r²SCAN gives a Zn atom (bonded to 4 O; 3.61 Å from the defect) at interstitial H (charge -1; as a hydroxyl; nearest metals Zn at 2.6 Å, In at 2.7 Å, In at 2.7 Å, Ga at 3.0 Å and Ga at 3.3 Å) in InGaZnO4 in a low-density amorphous state at 5.24 g/cm³ (remark: such values missed their lab check; a learned potential made the glass; metals trap two of the electrons, and in HSE06 such forms are almost never as stable as charge +1; includes a lasting rearrangement of the glass) an electric quadrupole interaction constant C_Q(⁶⁷Zn) of 18.0 MHz and a quadrupolar asymmetry of 0.25.